We ran BEEF-vdW on Pt5NiZn4 in P4/mmm and found that its volume is 14.7 Å³ per atom.

When In₄NP₂Sb in P3m1 is calculated with DFT (PBEsol), the volume is 24.7 Å³ per atom.

When Cu₃LaAs₂ in P-3m1 is calculated with DFT (PBEsol), the volume is 16.9 Å³ per atom.

When C₉H₄IN₃S₂ in P2₁/c is calculated with rVV10 (remark: doubtful: it relaxed to a cell whose proportions differ from the given one's by over 8%), the volume is 13.5 Å³ per atom.

When NaAg₃ZrSe₂S₂ in Cmm2 is calculated with r²SCAN+SOC, the volume is 26.5 Å³ per atom.

When MoNi₇ in P-6m2 (-0.5% (0001) biaxial strain) is calculated with EAM (force field), the volume is 11.4 Å³ per atom.

When TaV3Ge8 in Immm is calculated with PET-OMat-S (machine-learned potential), the volume is 15.3 Å³ per atom.

When Mo₃S₂Te₄ in P3m1 (under 1.5 GPa pressure) is calculated with PET-OMAD-S+D3(BJ) (machine-learned potential), the volume is 20.7 Å³ per atom.